Relaxed structures from a DFT study of Cu(P(CH3)3)(acac) adsorbed on Al-terminated θ-CuAl2(001) precovered with 1.6 acac per nm²

They can include metastable forms and reference structures, such as a clean host or a free molecule. Learned potentials proposed many of the starting structures, and made any amorphous part.

A slab (Al80C15Cu30H21O6), relaxed in rev-vdW-DF2 with the first 60 atoms held:
152
Lattice="13.5152 0 0 0 13.5152 0 0 0 27.5" pbc="T T F"
Al 2.275 0.068 6
Al 5.474 0.428 6
Al 13.447 2.275 6
Al 3.131 2.635 6
Al 7.681 2.771 6
Al 10.88 3.131 6
Al 5.338 4.978 6
Al 8.537 5.338 6
Al 13.087 5.474 6
Al 2.771 5.834 6
Al 10.744 7.681 6
Al 0.428 8.041 6
Al 4.978 8.177 6
Al 8.177 8.537 6
Al 2.635 10.384 6
Al 5.834 10.744 6
Al 10.384 10.88 6
Al 0.068 11.24 6
Al 8.041 13.087 6
Al 11.24 13.447 6
Cu 0 0 7.218
Cu 9.461 1.352 7.218
Cu 5.406 2.703 7.218
Cu 1.352 4.055 7.218
Cu 10.812 5.406 7.218
Cu 6.758 6.758 7.218
Cu 2.703 8.109 7.218
Cu 12.164 9.461 7.218
Cu 8.109 10.812 7.218
Cu 4.055 12.164 7.218
Al 3.987 0.924 8.435
Al 7.186 1.284 8.435
Al 11.736 1.419 8.435
Al 1.419 1.779 8.435
Al 9.393 3.627 8.435
Al 12.591 3.987 8.435
Al 3.627 4.122 8.435
Al 6.826 4.482 8.435
Al 1.284 6.33 8.435
Al 4.482 6.69 8.435
Al 9.033 6.826 8.435
Al 12.232 7.186 8.435
Al 6.69 9.033 8.435
Al 9.889 9.393 8.435
Al 0.924 9.529 8.435
Al 4.122 9.889 8.435
Al 12.096 11.736 8.435
Al 1.779 12.096 8.435
Al 6.33 12.232 8.435
Al 9.529 12.591 8.435
Cu 0 0 9.653
Cu 9.461 1.352 9.653
Cu 5.406 2.703 9.653
Cu 1.352 4.055 9.653
Cu 10.812 5.406 9.653
Cu 6.758 6.758 9.653
Cu 2.703 8.109 9.653
Cu 12.164 9.461 9.653
Cu 8.109 10.812 9.653
Cu 4.055 12.164 9.653
Al 5.819 10.682 10.746
Al 11.222 13.397 10.727
Al 3.143 2.606 10.769
Al 7.74 2.772 10.817
Al 5.301 4.967 10.787
Al 8.572 5.339 10.821
Al 13.101 5.478 10.769
Al 2.766 5.806 10.827
Al 10.717 7.681 10.79
Al 0.422 8.009 10.774
Al 8.185 8.522 10.802
Al 2.585 10.414 10.825
Al 2.284 0.074 10.859
Al 5.489 0.417 10.875
Al 13.405 2.271 10.86
Al 4.974 8.143 10.861
Al 10.402 10.856 10.858
Al 0.038 11.257 10.912
Al 8.034 13.091 10.853
Al 10.816 3.141 10.95
Cu 9.479 1.34 12.121
Cu 5.512 2.661 12.085
Cu 10.819 5.399 12.08
Cu 12.155 9.467 12.142
Cu 8.17 10.803 12.146
Cu 0.017 13.509 12.088
Cu 1.329 3.991 12.153
Cu 6.766 6.768 12.153
Cu 2.725 8.093 12.165
Cu 4.046 12.191 12.151
Al 6.964 4.462 12.882
Al 12.273 7.149 13.038
Al 0.962 9.568 12.994
Al 4.264 9.866 13.037
Al 6.359 12.157 13.009
Al 9.758 12.545 13.045
Al 11.736 1.261 13.08
Al 1.677 1.686 13.11
Al 12.585 4.065 13.107
Al 1.241 6.31 13.102
Al 4.412 6.409 13.061
Al 6.739 9.033 13.139
Al 9.811 9.082 13.054
Al 3.612 3.846 13.211
Al 7.372 1.423 13.297
Al 1.896 12.341 13.324
Al 4.264 0.986 13.391
Al 9.01 6.516 13.396
Al 12.22 11.726 13.404
Al 9.227 3.536 13.993
O 12.052 2.688 14.256
O 1.218 10.901 14.303
O 6.666 13.487 14.274
O 1.759 0.13 14.649
O 7.872 2.332 14.864
O 9.302 5.353 14.931
C 5.451 0.473 15.037
C 13.437 11.269 15.034
C 10.86 3.064 15.144
H 12.888 9.166 15.246
H 4.642 11.976 15.298
H 10.459 0.956 15.571
C 0.916 0.014 15.731
C 6.882 2.475 15.827
C 10.392 5.407 15.772
H 10.655 7.534 15.816
C 5.817 1.644 15.877
C 11.199 4.324 15.865
C 13.056 10.059 15.871
C 0.109 12.461 15.902
C 4.955 12.842 15.905
C 10.698 1.894 16.104
H 0.712 2.112 16.127
H 7.072 4.585 16.186
H 12.114 10.26 16.407
C 10.563 6.686 16.518
H 4.075 13.165 16.482
H 12.038 4.348 16.572
H 0.324 9.826 16.615
H 5.738 12.514 16.612
C 0.999 1.185 16.657
H 11.618 1.734 16.692
H 5.087 1.86 16.662
C 7.089 3.633 16.747
H 9.869 2.086 16.8
H 12.99 12.472 16.793
H 2.033 1.325 17.014
H 9.676 6.888 17.14
H 8.074 3.575 17.241
H 11.455 6.654 17.156
H 0.339 1.059 17.525
H 6.31 3.666 17.518
